HSE run on near-interfacial V_O defect containing 2 added H atoms, a-Al2O3 on a-InGaZnO4, 6.6 Å deep in a-InGaZnO4, measured from interface 2 (remark: one site in one model) finished: net spin magnetic moment in charge state +2 = 0.00 μB
r²SCAN run on an extra Mg atom in amorphous SiOₓ with x = 1.5, charge 0, mean over cells' lowest sites (remark: the glass is a bond-switching model) finished: spin moment of the whole cell (N↑ − N↓) = 0 μB
HSE run on Si dangling bond with back-bonds to two Si and one Ge near the interface between SiO2 and Si0.5Ge0.5(001) pseudomorphic to Si, d_int = 0.8 Å (in Si0.5Ge0.5, from interface #2) (remark: one site in one model) finished: net spin magnetic moment in charge state +1 = 0.00 μB, nearest-neighbor distance of the Si atom, to Si, charge state +1 = 2.295 Å, q_IAO(Si), charge state +1 = 0.20 e
HSE run on F substituting for Te in free-standing monolayer 2H-MoTe2 (remark: the spin is unsure; may be a broken-symmetry spin state; such sites, shapes and spins missed their lab check) finished: total spin magnetisation (q = -1) = 2 μB
HSE run on an O vacancy with 2 N in place of 2 O beside it near the interface of amorphous HfO2 on amorphous In3GaZn2O8, 0.1 Å into the amorphous HfO2 from interface 1 (remark: one site in one model; the defect moves or rebonds away from this site) finished: net spin magnetic moment in charge state +1 = 1 μB, Hirshfeld spin population of the most spin-polarized atom, N, charge state +1 = 0.67 μB
HSE run on oxygen vacancy near the a-HfO2/a-InGa3Zn2O8 interface, mixed Ga/In/Zn coordination (2/1/1), 1.7 Å inside a-InGa3Zn2O8 from interface 2 (remark: one site in one model) finished: net spin magnetic moment in charge state +1 = 1 μB, shortest Ga-In distance across the vacancy in charge state +1 = 3.20 Å, Hirshfeld spin population of the most spin-polarized atom, In, charge state +1 = 0.33 μB
HSE run on Si_C defect near the polar-face SiO2/4H-SiC interface, depth 0.4 Å in 4H-SiC from interface 2, C-face (000-1) 4H-SiC/SiO2, 4-fold Si-coordinated site (remark: one site in one model) finished: net spin magnetic moment in charge state +2 = 0.00 μB, distance from the Si atom to its nearest bonded neighbor, O, in the +2 charge state = 1.652 Å, q_IAO(Si), charge state +2 = 0.86 e
HSE06+D3(BJ) run on O DB (two Al backbonds) + H near the a-Al2O3/ML-MoS2 interface, 0.9 Å deep in a-Al2O3, measured from interface 2 (remark: one site in one model) finished: net spin magnetic moment in charge state 0 = 0.00 μB
HSE run on silicon dangling bond back-bonded to three oxygen atoms near the interface of SiO2 with Si0.75Ge0.25(110) coherently strained to Si, 4.3 Å deep in a-SiO2, measured from interface 2 (remark: one site in one model) finished: net spin magnetic moment in charge state 0 = 1 μB, distance from the Si atom to its nearest bonded neighbor, O, in the 0 charge state = 1.603 Å, q_IAO(Si), charge state 0 = 1.41 e, Hirshfeld spin population of the most spin-polarized atom, Si, charge state 0 = 0.69 μB
HSE run on vacant Si site near the SiO2/Si(001) interface (structural model 3), depth 2.0 Å in Si (interface 2), site coordinated by 4 Si (remark: one site in one model) finished: net spin magnetic moment in charge state +1 = 1 μB, shortest Si-Si distance across the vacancy in charge state +1 = 2.90 Å, Hirshfeld spin population of the most spin-polarized atom, Si, charge state +1 = 0.44 μB
HSE run on oxygen-vacancy–hydrogen complex near the amorphous SiO2/amorphous InGaZnO4 interface (model no. 2), 1.7 Å deep in a-SiO2, measured from interface 1 (remark: one site in one model; the passivant doesn't stay bonded at the defect) finished: net spin magnetic moment in charge state +1 = 0.00 μB, distance from the H atom to its nearest bonded neighbor, O, in the +1 charge state = 0.964 Å, q_IAO(H), charge state +1 = 0.39 e
HSE run on an O vacancy near the interface of orthorhombic Hf0.5Zr0.5O2(100) on amorphous SiO2, 0.3 Å into the orthorhombic Hf0.5Zr0.5O2 from interface 1, at a site bonded to 1 Hf + 1 Si + 1 Zr (remark: one site in one model) finished: net spin magnetic moment in charge state +1 = 1 μB, shortest Hf-Zr distance across the vacancy in charge state +1 = 3.49 Å, Hirshfeld spin population of the most spin-polarized atom, Zr, charge state +1 = 0.41 μB
HSE run on Si dangling bond (backed by two N and one O) with added H near the interface of SiO2 on Si3N4, 0.7 Å deep in a-Si3N4, measured from interface 2 (remark: one site in one model) finished: net spin magnetic moment in charge state 0 = 0.00 μB
HSE run on O-vacancy complex with 2 N in place of 2 neighboring O, near the interface between amorphous Al2O3 and the amorphous InGa3Zn2O8 beneath it, 0.7 Å deep in a-Al2O3, measured from interface 1 (remark: one site in one model) finished: net spin magnetic moment in charge state 0 = 0.00 μB
HSE06+D3(BJ) run on Hf2=O• dangling bond near the a-HfO2/1L MoS2 interface, 1.2 Å deep in a-HfO2, measured from interface 1 (remark: one site in one model) finished: net spin magnetic moment in charge state +1 = 0.00 μB, nearest-neighbor distance of the O atom, to O, charge state +1 = 1.464 Å, q_IAO(O), charge state +1 = -0.43 e
HSE run on Ga on As's site near the interface of pseudomorphic Al0.25Ga0.75As on GaAs(001), distance into Al0.25Ga0.75As from interface 1: 4.9 Å, first coordination shell of 1 Al and 3 Ga (remark: one site in one model) finished: net spin magnetic moment in charge state +2 = 0.00 μB, nearest-neighbor distance of the Ga atom, to Ga, charge state +2 = 2.42 Å, q_IAO(Ga), charge state +2 = 0.05 e
HSE run on Ti_Mo-V_Se defect pair in a free-standing 2H-MoSe2 monolayer (remark: the spin is unsure; such sites, shapes and spins missed their lab check) finished: total spin magnetisation (q = +1) = 1 μB, total spin magnetisation (q = 0) = 2 μB
HSE run on Cl on Se's site beside Cl on Se's site in the same plane in free-standing monolayer 2H-WSe2 (remark: such sites, shapes and spins missed their lab check) finished: total spin magnetisation (q = +2) = 0.0 μB, total spin magnetisation (q = +1) = 1 μB, total spin magnetisation (q = 0) = 2 μB, total spin magnetisation (q = -1) = 1 μB
HSE run on near-interface V_O in a HfO2/SiO2/Si(001) heterostructure, 2.6 Å into the amorphous SiO2 from interface 3, the second interface of SiO2 with HfO2, at a site bonded to 1 Hf + 1 Si (remark: one site in one model) finished: net spin magnetic moment in charge state +2 = 0.00 μB, shortest Si-Hf distance across the vacancy in charge state +2 = 4.92 Å
HSE run on single O atom adsorbed on a suspended h-BN monolayer (remark: such sites, shapes and spins missed their lab check) finished: total spin magnetisation (q = -1) = 1 μB, minimum O–B distance for defect charge -1 = 1.45 Å, Bader charge of the O atom in charge state -1 = -0.91 e, total spin magnetisation (q = -2) = 0.0 μB, minimum O–B distance for defect charge -2 = 1.50 Å, Bader charge of the O atom in charge state -2 = -1.60 e
HSE run on Se-substitutional F in freestanding ML 1T-ZrSe2 (remark: a carrier spreads over the cell; such sites, shapes and spins missed their lab check) finished: total spin magnetisation (q = 0) = 1 μB, minimum F–Zr distance for defect charge 0 = 2.34 Å, Bader charge of the F atom in charge state 0 = -0.85 e
HSE run on Zr substituting for W in free-standing monolayer 2H-WTe2 (remark: the spin is unsure; such sites, shapes and spins missed their lab check) finished: total spin magnetisation (q = +1) = 3 μB, total spin magnetisation (q = 0) = 2 μB
HSE run on an O vacancy near the interface of HfO2 on Si(001), 5.2 Å into the amorphous HfO2 from interface 2, the lower (001) face of Si against HfO2, at a site bonded to 3 Hf (remark: one site in one model) finished: net spin magnetic moment in charge state +1 = 1 μB, shortest Hf-Hf distance across the vacancy in charge state +1 = 3.44 Å, Hirshfeld spin population of the most spin-polarized atom, Hf, charge state +1 = 0.29 μB
HSE run on H adatom on freestanding monolayer 1T-ZrS2 (remark: such sites, shapes and spins missed their lab check) finished: total spin magnetisation (q = +1) = 0.0 μB, minimum H–S distance for defect charge +1 = 1.34 Å, h_H above the outer atomic plane (q = +1) = 1.29 Å, Bader charge of the H atom in charge state +1 = 0.09 e, total spin magnetisation (q = -1) = 0.0 μB, minimum H–Zr distance for defect charge -1 = 1.81 Å